First-principles data

PBE0-D3(BJ) run on gas-phase reaction Te(iBu)Cl → TeCl + iBu finished: r(Te-C), leaving ligand, reactant geometry = 2.139 angstrom, total Wiberg-Mayer bond order to the leaving ligand = 0.97, relaxed force constant of the bond that breaks = 204 N/m, q_Bader(LG), reactant (LG = leaving group) = -0.14 e, unrelaxed electronic dissociation energy = 279 kJ mol⁻¹
PBE0-D3(BJ) run on gas-phase reaction Te(iBu)2 → Te(iBu) + iBu finished: r(Te-C), leaving ligand, reactant geometry = 2.157 angstrom, total Wiberg-Mayer bond order to the leaving ligand = 0.97, relaxed force constant of the bond that breaks = 201 N/m, q_Bader(LG), reactant (LG = leaving group) = -0.19 e, unrelaxed electronic dissociation energy = 279 kJ mol⁻¹